Simulation summary

According to PBEsol, tetragonal (P42/nmc) HfO2 with Dy on 18.8% of the cation sites and compensating vacancies on 4.69% of the O sites (stress-free, one quasi-random Hf26Dy6O61 cell) (remark: the same calculation in r2SCAN+rVV10 missed its lab check; the polar phase is strongly distorted; the tetragonal cell is distorted, and is tetragonal only on average; nearer to cubic than to tetragonal) has an E − E_Pca2_1 of -49.7 meV per formula unit.
According to HSE06 ΔSCF on r²SCAN geometries, an In atom (with a share of the trapped electrons; neighbours O at 2.13, 2.16, 2.26, 2.34 and 2.47 Å; nearest metal In at 2.96 Å; 3.86 Å from the defect) at an O vacancy holding one H (charge -1; as H on metal; the missing O was bonded to 3 In; nearest metals In at 1.9 Å, In at 2.0 Å, In at 2.2 Å, Zn at 3.0 Å and In at 3.1 Å) in amorphous InGaZnO4 (remark: not checked against measurements; a learned potential made the glass; it may ionize in a larger cell; metals trap two of the electrons, and in HSE06 such forms are almost never as stable as charge +1; without the cell's charged background, about 0.2 eV higher per unit of positive charge) has an indium 3d core-level binding energy minus its mean value in the film without defects of -0.14 eV.
At the transition-state theory on rev-vdW-DF2//r²SCAN+rVV10 level, the reaction Hf(NMe2)4 → C8H23HfN4* + H* (by C-H scission; Hf(NMe2)4 = tetrakis(dimethylamido)hafnium) at a full inhibitor layer of acetic acid (bound by AcOH → C2H3O2* + ½ H2; 7.6 per nm²), less one molecule per cell, on clean Ru(0001) (at a gas pressure of 10 Pa, in a 1.57 nm² simulation cell) (remark: not checked against measurements; an unconfirmed saddle; with estimated vibrations) shows an activation energy of the reaction from the adsorbed state, from the local Arrhenius slope at 250 °C of 0.98 eV, a common logarithm of the forward reaction rate coefficient (per second, from the adsorbed state) at 250 °C of -0.8 and a log10 of the probability of reaction per gas-surface collision at 250 °C of -16.0.
At the transition-state theory on rev-vdW-DF2//r²SCAN+rVV10 level, the reaction ZrCl4 → ZrCl3* + Cl* at a full inhibitor layer of butanethiol (bound by BuSH → C4H9* + S* + ½ H2; 2.7 per nm²) on bare W(110) (1.48 nm² cell, gas at 10 Pa) (remark: not checked against measurements; from a constrained structure, not a true saddle; the inhibitors move aside, over an unknown barrier; the product can fall back, so it assumes a further step that takes 1 s; the top may be a constrained point on the way into the layer; with estimated vibrations) shows a common logarithm of the net per-site reaction rate in s⁻¹ at 150 °C, competition from other reactions ignored of -5.5, a common logarithm of the net per-site reaction rate in s⁻¹ at 250 °C, competition from other reactions ignored of -7.1 and a common logarithm of the net per-site reaction rate in s⁻¹ at 350 °C, competition from other reactions ignored of -8.1.
According to HSE06 (relaxed in HSE06), one added water molecule (whole or as two hydroxyls) in amorphous In-Ga-Zn oxide (In:Ga:Zn = 10:1:1) (at a site beside a void where it rests at charge 0 as two hydroxyls, with O bonded to In at 2.12 Å, In at 2.29 Å, In at 2.30 Å, and O bonded to In at 2.09 Å, In at 2.14 Å, Fermi level at the conduction band minimum, against water vapour) (remark: a learned potential made the glass; not checked against measurements, and a related check on crystals missed; without dispersion; one site in one model) has a charged-state formation energy (q = 0) of -0.98 eV.
At the transition-state theory on rev-vdW-DF2//r²SCAN+rVV10 level, the reaction RuO4 → RuO4* (in which the surface's N-Si bond parts) on a-Si₃N₄ surface at coverages of 4.3 nm⁻² for F and 4.3 nm⁻² for NH (at a gas pressure of 10 Pa, in a 1.16 nm² simulation cell) (remark: this method missed its lab check on sticking probabilities; its edge-sharing tetrahedra may be unusually reactive; one patch of a glass that a learned potential made; the product can fall back, so it assumes a further step that takes 1 s; the slab has a lower form; with estimated vibrations) shows a common logarithm of the net per-site reaction rate in s⁻¹ at 150 °C, competition from other reactions ignored of -14.6, a common logarithm of the net per-site reaction rate in s⁻¹ at 250 °C, competition from other reactions ignored of -14.4, a common logarithm of the net per-site reaction rate in s⁻¹ at 350 °C, competition from other reactions ignored of -14.2 and a common logarithm of the net per-site reaction rate in s⁻¹ at 450 °C, competition from other reactions ignored of -14.0.
According to r2SCAN, an In atom (with a share of the trapped electrons; neighbours O at 2.12, 2.16, 2.22 and 2.35 Å; nearest metal In at 2.86 Å; 1.89 Å from the defect) at an O vacancy (charge 0; the missing O was bonded to 3 In; nearest metals In at 1.5 Å, In at 1.9 Å, In at 2.9 Å, In at 3.5 Å and In at 3.7 Å) in amorphous oxide with a metal composition of In:Ga:Zn = 4:1:1 (remark: a learned potential made the glass; the structure isn't a minimum in HSE06) has a s-electron gain inside the atomic sphere vs. the same atom with no defect of 0.10.
According to r²SCAN+rVV10//rev-vdW-DF2, MoOI₄* → MoI₄* + O* on the Si-terminated tetragonal MoSi₂(112) surface (remark: this method puts whole depositions too far uphill; the surface itself rearranges) has a reaction energy relative to isolated adsorbed species, without coadsorbate interactions of -0.15 eV.
At the HSE06 level, N occupying the oxygen site in amorphous 2:1:2 In-Ga-Zn oxide (O site originally coordinated by two Ga at 1.82 and 1.85 Å and one Zn at 1.98 Å) (remark: a learned potential made the glass; not checked against measurements, and a related check on crystals missed; a single hole may be bound too weakly; one site in one model) shows a U_eff of 0.05 eV.
At the rev-vdW-DF2 level, the reaction MoCp(CO)2(NO)* → MoCp(CO)(NO)* + CO* on Mo(321) precovered with 1.8 (Cp) per nm² (cell cross-section 1.67 nm^2) shows a Mo-C separation at the saddle point for the dissociating bond of 2.79 angstrom, an absolute value of the transition-state imaginary frequency, frozen slab of 125 cm⁻¹, a transition-state net Bader charge of the adsorbate of -3.37 e and a ZPE correction to the forward barrier of 0.00 eV.
At the scalar-relativistic MP2 level, an isolated pair of neutral Ti and Ag atoms (lowest electronic state found, classical scattering by the repulsive part of the potential, by centre-of-mass energy) (remark: not checked against measurements; less sure, as one determinant describes the pair poorly) shows a σ_m at 100 eV of 4.00 Å², a σ_m at 300 eV of 2.49 Å², a σ_m at 1000 eV of 1.38 Å² and a σ_m at 3000 eV of 0.710 Å².
According to PBE0-D3(BJ) on r²SCAN+rVV10 geometries, the reaction Si-O + HCl → Si-Cl + H-O of one molecule with one Si-O bond in low-k organosilicate glass (SiCOH) with a 1:1 CH3:Si ratio (Si₂₂C₂₂O₃₃H₆₆ supercell) (at one 1.64 Å bond picked for a low transition state, with the attacked Si bonded to O at 1.61, O at 1.64, O at 1.64 and C at 1.84 Å, and the leaving O to 2 Si at an angle of 127° to the bond) (remark: barely checked against measurements; the glass is a bond-switching model; probably about 0.2 eV too low, to judge by coupled cluster on molecules) has an energy of the transition state with respect to the separated reactants (free molecule and glass) of 0.94 eV and a transition-state energy above the molecule's lowest state beside the bond of 1.42 eV.
According to LDA, Er-doped monoclinic ZrO₂ (P21/c) with Er on 6.25% of cation sites and charge-compensating vacancies on 1.56% of O sites (coherent with the (001) plane of the polar phase at 0% biaxial strain, in its own most stable orientation, one SQS supercell (Zr₃₀Er₂O₆₃)) (remark: not checked against measurements) has an average low-frequency dielectric constant at constant strain of 18.9, a zero-frequency out-of-plane permittivity, strain-clamped, with the long axis along the film normal and an in-plane twofold axis of 16.0, a mean high-frequency relative permittivity of 5.22, a lowest principal static κ at fixed strain of 15.8, an intermediate principal component of the static permittivity tensor (clamped) of 19.9 and a highest principal static relative permittivity at constant strain of 21.0.
According to LAK on r²SCAN geometries, an O atom (bonded to 2 In and 1 Zn; 3.46 Å from the defect) at interstitial H (charge -1; as a hydroxyl; nearest metals In at 2.3 Å, Zn at 2.3 Å, In at 2.4 Å, In at 2.5 Å and In at 2.9 Å) in amorphous In-Zn oxide (In:Zn = 2:1) (remark: such values missed their lab check; a learned potential made the glass; it may ionize in a larger cell; metals trap two of the electrons, and in HSE06 such forms are almost never as stable as charge +1; includes a lasting rearrangement of the glass) has a NQCC C_Q for ¹⁷O of 2.37 MHz.
According to transition-state theory on r²SCAN-D4//PBE0-D3(BJ), the gas-phase reaction WCp2H2 + H2O → WCpH2(OH) + CpH (remark: not checked against measurements; the barrier from the reactants' complex may be much higher) has a log10 of the rate per molecule in s⁻¹ at a co-reactant partial pressure of 100 Pa and 200 °C of -13.2, a log10 of the rate per molecule in s⁻¹ at a co-reactant partial pressure of 100 Pa and 300 °C of -10.4 and a log10 of the rate per molecule in s⁻¹ at a co-reactant partial pressure of 100 Pa and 400 °C of -8.5.
At the HSE06 ΔSCF on r²SCAN+rVV10 geometries level, a surface Al atom (bonded to 3 O, and to F of the adsorbate; 0.3 Å above the adsorbate-free surface's top heavy atom) beside reacted WF6 (split into F4W (on Al and O) and 2 × F (on Al)) on bare α-Al2O3(0001) (coverage 0.73 per nm²) (remark: its lab check passed, but had no case like this; its calibration, in a metal, may not carry over; other products may be lower) shows an E_B(Al 2p3/2) (adsorbate-free surface E_vac = 0, calibrated to one experimental line) of 79.17 eV.
At the r2SCAN level, a Zn atom (bonded to 5 O; to 3 O without the defect; 3.44 Å from the defect) at interstitial H (charge -1; as a hydroxyl; nearest metals Ga at 2.5 Å, In at 2.8 Å, Zn at 2.8 Å, Zn at 3.2 Å and Ga at 3.3 Å) in amorphous In-Ga-Zn oxide (In:Ga:Zn = 3:1:2) (remark: such values missed their lab check; a learned potential made the glass; it may ionize in a larger cell; metals trap two of the electrons, and in HSE06 such forms are almost never as stable as charge +1) shows a ⁶⁷Zn quadrupole coupling C_Q (eQV_zz/h) of 28.2 MHz and a η_Q of 0.76.
According to LC-ωPBE-D3(BJ)/SMD//B3LYP-D4, the aqueous oxidation of the Si-As bond of Si(OH)3-AsH2 (a cluster model of arsenic-doped silicon) by peracetic acid (stepwise oxidative pathway, 1 M etchant, 3 added explicit waters) (remark: this method missed its lab check; the change with temperature is unreliable; B3LYP-D4 and ωB97M-V disagree, so the saddle may be misplaced) has a common logarithm of the transition-state theory (TST) rate per bond per second in 1 molar etchant at 80 °C of -4.1.
At the r2SCAN level, Nb replacing Au at the coherent twin interface with (111) twin plane in Au in Fm3̄m, #225 (remark: this method missed its lab check) shows a Δγ per 1% of sites (dilute random solution estimate) of 2.9 mJ/m².
According to ωB97M-V//ωB97X-D3(BJ), the gas-phase dissociative ionization e⁻ + LaBr3 → LaBr2 + Br⁺ + 2 e⁻ (remark: not checked against measurements) has a thermochemical threshold at 0 K of 16.40 eV.
At the r2SCAN level, a C_Si-F_O pair in low quartz (SiO₂) (charge 0, C1 symmetry, atom: the defect's F, with 1 Si as neighbours) shows a largest principal self-force constant with all other atoms frozen of 37.0 eV/Å², a self-force constant along the middle principal axis with the rest of the lattice frozen of 3.80 eV/Å² and a smallest eigenvalue of the on-site force-constant matrix with all other atoms held fixed of 3.62 eV/Å².
At the PBE0-D3(BJ)/SMD//B3LYP-D4 level, aqueous-phase In–O bond scission in the In₂O₃ cluster model In(OH)₂(H₂O)-OIn(OH)₂(H₂O) by HO₂⁻ without O–O cleavage in the anion (3 additional explicit water molecules, 1 M etchant, pathway in which the metal first binds the incoming group) (remark: this method missed its lab check; includes the metal's uptake of water; the metal may hold too few waters; forms with a further bridge, which can be much lower, were left out) shows a relative Gibbs energy of the pre-reactive complex (25 °C, separated reactants as zero) of -63.0 kJ mol⁻¹, a G(first intermediate) − G(separated reactants) at 25 °C (intermediate with the bond intact and a new non-water group on the metal) of -53.9 kJ mol⁻¹, a ΔG‡ of TS2 (2 H transfers) measured from the separated reactants at 25 °C of -52.9 kJ mol⁻¹, a G(INT2) − G(separated reactants) at 25 °C (bond intact, new non-aqua ligand on the metal) of -61.0 kJ mol⁻¹, a relative Gibbs energy of TS3 (In-O scission, 25 °C, separated reactants = 0) of -25.8 kJ mol⁻¹ and a ΔG of the product complex vs. separated reactants (25 °C) of -38.6 kJ mol⁻¹.
At the harmonic transition-state theory on r²SCAN+rVV10//rev-vdW-DF2 level, the elementary step CH₃CH₂OH* → CH₂CH₂OH* + H* on Cl-covered Rh(111) with 6.0 preadsorbed Cl atoms per nm² (cell cross-section 1.01 nm^2) (remark: the same calculation in rev-vdW-DF2 missed its lab check on clean surfaces' barriers; any barrier to entering the layer is left out; the slab's lower magnetic state isn't used) shows a log₁₀ of the reaction probability per gas-surface collision at 300 °C, without blocking by the layer of -2.5.
At the r²SCAN on r²SCAN+rVV10 geometries level, a surface Ir atom (bonded to 9 Ir, and to Cl of the adsorbate; 1.2 Å below the adsorbate-free surface's top heavy atom; one of 2 alike) beside intact adsorbed ZrCl4 on Ir(111)-(2×2) with 0.25 ML of O in fcc sites (at a coverage of 0.98/nm²) shows a net Bader charge of the iridium atom in the ground state of 0.09 e and a Bader charge of Ir with the core hole (hole charge included) of -0.08 e.
At the HSE06 level, Ru on Zr's site in monoclinic ZrO2 in P21/c (net spin 1 μB at charge -1 and 0 μB at charge -2) (remark: such barriers missed their lab check, and real ones can be far lower) shows a ΔE_b for electron capture, q = -1 (classical, from potential energy curves along the configuration coordinate) of 0.06 eV and a Marcus activation energy for electron capture by the defect in charge state -1 of 0.04 eV.
According to rev-vdW-DF2, BHOC(CH₃)(CHC(CH₃)(O))* on Co(0001) has a q_Bader(ads) of -0.84 e, an adsorption-induced work function shift Δφ for a surface area of 0.85 nm² per adsorbate of -0.87 eV and an ω_max of the adsorbate (harmonic) of 3020 cm⁻¹.
At the HSE06 on r²SCAN+rVV10 geometries level, polar orthorhombic (Pca21) HfO₂ with Sm on 6.25% of the cation sites and compensating vacancies on 1.56% of the O sites (zero stress, single Hf₃₀Sm₂O₆₃ SQS, homogeneous polarization switching via the tetragonal phase) (remark: not checked against measurements; the tetragonal structure is distorted) shows a ferroelectric switching energy barrier of 65.8 meV per formula unit.
According to PBEsol on HSE06 geometries, a F_C-N_C pair in 4H-SiC (4H polytype, charge +1, spin 1/2, on the hexagonal site of C and the quasi-cubic site of C, about C1 symmetry, nucleus: F with 1 Si at 1.61 Å, part of the defect, 2.24 Å from the atom with the most spin) (remark: this charge is never the stable one) has a Voronoi spin population of the atom of 0.047 electrons.
According to LDA, tetragonal (P42/nmc) ZrO2 with Er on 12.5% of the cation sites and compensating vacancies on 3.12% of the O sites (stress-free, one quasi-random Zr28Er4O62 cell) (remark: not checked against measurements) has a mean high-frequency relative permittivity of 5.42.
At the r²SCAN + Boltzmann transport with a constant mean free path level, Al1 Ba1 Ge1 in P6̄m2, #187 (r2SCAN-relaxed structure) (remark: this method missed its lab check; the lattice has imaginary phonons at 295 K in one or more functionals; so anisotropic that a polycrystal's value can lie far from the mean) shows an ordinary Hall effect (OHE) coefficient in a weak a-axis magnetic field at 295 K (negative for electrons) of 3.17 ×10⁻¹⁰ m³/C, an ordinary Hall resistivity per unit field ρ_H/B at 295 K for weak B along c (negative for electron-like conduction) of -3.11 ×10⁻¹⁰ m³/C and a 295 K ordinary Hall coeff. (low field, avg. over directions, − for electrons, + for holes) of 1.08 ×10⁻¹⁰ m³/C.
At the r²SCAN+rVV10 level, the reaction O-[C3H9Si]* + HfCl4 → O-HfCl3* + [C3H9Si]Cl at a full inhibitor layer of (dimethylamino)trimethylsilane (bound by SiMe3(NMe2) + H* → SiC3H9* + C2H7N; 2.5 per nm²) on amorphous Si₂N₂O surface model with NH₂, OH and NH groups at respective areal densities of 1.7, 3.4 and 3.4 nm⁻² (simulation cell cross-section 1.18 nm²) (remark: not checked against measurements; its edge-sharing tetrahedra may be unusually reactive; one patch of a glass that a learned potential made; the slab has a lower form) shows an apparent activation energy relative to the separated reactants of 1.40 eV, an activation barrier from the adsorbed state of 1.95 eV, an energy change of reaction from isolated reactants to adsorbed products of 0.28 eV and an overall reaction energy, separated reactants to separated products of 0.82 eV.
At the HSE06 on r²SCAN+rVV10 geometries level, a free-standing (110) slab of tetragonal (P42/nmc) Hf₀.₅Zr₀.₅O₂ with 6 cation layers (indexing cell 3.6 × 3.6 × 5.2 Å, alternate-plane Hf/Zr order, adsorbate per face: 2 O as peroxide per 26 Å²) (remark: not checked against measurements; it may have no barrier to the lower form; only metastable) shows a specific surface energy (mean of both faces, relative to the crystal and free O2 at 0 K) of 2.1 J/m2, a ΔE vs. bulk m-phase (P21/c) and free O₂ at 0 K of 706.6 meV per cation, an oxygen adsorption energy E_ads per adatom in the peroxo configuration, with respect to the clean film and O₂ (exothermic if negative) of 0.263 eV, an abs(E_vac(top face) − E_vac(bottom face)) of 0.01 eV and an ionisation energy minus that of the adsorbate-free film (taken from the bulk valence band edge, mean of both sides) of 1.57 eV.